DFT results

In3AlAs4 (space group P3m1), (11-20) surface, 6.3 Å film by LDA → calculated VBM–CBM gap 0.99 eV
(311)-oriented L12 FePd3 surface (space group Pm-3m, No. 221), 5.8 Å thick film by HSE03 → calculated VBM–CBM gap 0.00 eV [expt.: bulk FePd3 (Pm-3m): band gap 0 eV (a metal, no gap)]
SrLa4 (space group I4/mmm) by HSE06 → calculated VBM–CBM gap 0.00 eV
Ni2PtZn3Zr3 (space group P-62m, No. 189) by HSE06 → calculated VBM–CBM gap 0.00 eV
CoIrMnSi (space group Imm2, No. 44) by r2SCAN → calculated VBM–CBM gap 0.00 eV
Bi4Sc5Te (space group I4/m, No. 87) by N12 → calculated VBM–CBM gap 0.00 eV
KNaRbSb (space group F-43m, No. 216) by HISS → calculated VBM–CBM gap 1.56 eV
IrW (space group Cmmm, No. 65) by r2SCAN → calculated VBM–CBM gap 0.00 eV